Calculated properties

thortveitite (Sc2Si2O7) | r2SCAN | constant-volume specific heat capacity at 298 K: 0.703 J g⁻¹ K⁻¹
triclinic NaTbP2S6 (No. 2) | r2SCAN | constant-volume specific heat capacity at 298 K: 0.491 J g⁻¹ K⁻¹
fergusonite LaNbO4 | r2SCAN | constant-volume specific heat capacity at 298 K: 0.394 J g⁻¹ K⁻¹
Ca5VN5 (Pbcm) | r2SCAN | constant-volume specific heat capacity at 298 K: 0.678 J g⁻¹ K⁻¹